formula	space group	system	functional	strain-induced change in total energy [meV/atom]	average in-plane stress (σxx + σyy)/2 (tensile > 0) [GPa]
cubic SrTiO3	Pm-3m	ε_biax = -1% in the (111) plane	DFT-LDA	3.019	-4.085